Calculated properties

Within PBEsol on HSE06 geometries, a N_C-V_Si pair in 3C-SiC (3C polytype, charge -1, spin 1, about C3v symmetry, nucleus: Si with 4 C at 1.83 to 1.91 Å, 1.83 Å from the atom with the most spin, mean of 6 alike) (remark: the isotropic part lacks core polarization) is found to have an isotropic hyperfine constant a(²⁹Si) of 8.06 MHz and an anisotropic ²⁹Si hyperfine constant b (A∥ = a + 2b) of -0.42 MHz.
An Au_Si-Mn_i pair in diamond cubic Si (charge 0, spin 2, about Cs symmetry, nucleus: Si with 4 Si at 2.32 to 2.43 Å and 1 Mn at 2.50 Å, 2.5 Å from the atom with the most spin) was studied in HSE (remark: sensitive to the k-mesh; the isotropic part lacks core polarization), where its isotropic hyperfine constant a(²⁹Si) equals 4.45 MHz and its anisotropic ²⁹Si hyperfine constant b (A∥ = a + 2b) equals 1.25 MHz.